Zr<sub>2</sub>CTe (P6<sub>3</sub>/mmc) / r2SCAN+SOC / mean density of states in a window of roughly ±0.2 eV centred on E<sub>F</sub>: 0.240 states/eV per atom
RbIrS<sub>2</sub> (R-3m) / GGA-PBEsol / mean density of states in a window of roughly ±0.2 eV centred on E<sub>F</sub>: 0.344 states/eV per atom / average electron speed at the Fermi level: 2.527 10⁵ m/s
CeCoSi<sub>2</sub> (Cmcm) / rVV10 / mean density of states in a window of roughly ±0.2 eV centred on E<sub>F</sub>: 1.338 states/eV per atom / spin polarisation in the vicinity of the Fermi level: -4.07 % / highest spin moment of any atom: 0.596 μ_B
VIr (I41/amd), on the lattice of TaIr / HISS / mean density of states in a window of roughly ±0.2 eV centred on E<sub>F</sub>: 0.492 states/eV per atom / average electron speed at the Fermi level: 4.148 10⁵ m/s
PdCuZn2 (P4/mmm) / AM05 / mean density of states in a window of roughly ±0.2 eV centred on E<sub>F</sub>: 0.347 states/eV per atom / average electron speed at the Fermi level: 8.636 10⁵ m/s
Ti<sub>3</sub>Mo<sub>5</sub> (Im-3m) / optB88-vdW / mean density of states in a window of roughly ±0.2 eV centred on E<sub>F</sub>: 1.314 states/eV per atom
Sr2Ir2GaSi (P4mm), on the lattice of Sr2Ir2GaGe / WC / mean density of states in a window of roughly ±0.2 eV centred on E<sub>F</sub>: 0.489 states/eV per atom
Ba<sub>2</sub>SrAg (P4/mmm) / GGA-PBEsol / mean density of states in a window of roughly ±0.2 eV centred on E<sub>F</sub>: 0.989 states/eV per atom / average electron speed at the Fermi level: 2.879 10⁵ m/s / Voigt–Reuss–Hill shear modulus: 9.50 GPa / aggregate Young's modulus Y (VRH): 23.86 GPa / C<sub>11</sub>: 34.26 GPa / C<sub>12</sub>: 6.78 GPa